Compound & Case & Theory & Remark & Mean tilt angle θ of the tails relative to the surface normal [deg] \\
\hline
bare Cu(100) substrate & ordered monolayer of the thiol C6H6S (R-SH → RS* + ½ H2, R = phenyl), 5.26 molecules per nm², 2 per cell & rev-vdW-DF2 & this kind of calculation missed its lab check; without the metal adatoms that real thiolates bind; such tilts were far too large & 15.5 \\
bare m-HfO$_2$(001) surface & ordered monolayer of the thiol C11H24S (R-SH → RS* + H*, R = undecyl, H* on a surface anion), 2.53 molecules per nm², 2 per cell & rev-vdW-DF2 & this kind of calculation missed its lab check; such tilts were far too large; includes a rearrangement of the surface & 65 \\
clean α-Al$_2$O$_3$(0001) surface & ordered monolayer of the phosphonic acid C11H23O3P (R-PO(OH)2 → RPO3H* + H*, R = undec-10-enyl, H* on a surface anion), 3.41 molecules per nm², 2 per cell & rev-vdW-DF2 & this kind of calculation missed its lab check; such tilts were far too large; protons moved, so the layer isn't quite the equation's product; includes a rearrangement of the surface & 50.5 \\
bare (101)-oriented anatase TiO$_2$ substrate & ordered monolayer of the phosphonic acid C11H25O3P (R-PO(OH)2 → RPO3H* + H*, R = undecyl, H* on a surface anion), 3.45 molecules per nm², 2 per cell & rev-vdW-DF2 & this kind of calculation missed its lab check; such tilts were far too large & 53 \\
Si(111), with one H on each top Si atom & ordered monolayer of the alkene C8H8 (Si-H* + R-CH=CH2 → Si-CH2CH2R*, R = phenyl), 5.21 molecules per nm², 2 per cell & rev-vdW-DF2 & this kind of calculation missed its lab check; such tilts were far too large & 8 \\
uncoated TiN(100) substrate & ordered monolayer of the thiol C11H24OS (R-SH → RS* + ½ H2, R = 11-hydroxyundecyl), 3.2 molecules per nm², 2 per cell & rev-vdW-DF2 & this kind of calculation missed its lab check; such tilts were far too large & 56.5 \\
bare Mo(110) substrate & ordered monolayer of the phosphonic acid C4H11O3P (R-PO(OH)2 → RPO3* + H2, R = butyl), 4.09 molecules per nm², 2 per cell & rev-vdW-DF2 & this kind of calculation missed its lab check; such tilts were far too large & 43.5 \\
uncoated Cu$_2$O(111) substrate & ordered monolayer of the thiol C12H26S (R-SH → RS* + H*, R = dodecyl, H* on a surface anion), 4.84 molecules per nm², 3 per cell & rev-vdW-DF2 & this kind of calculation missed its lab check; such tilts were far too large; a non-stoichiometric surface may be more stable; the molecules pull a cation off the surface, and may etch it & 33 \\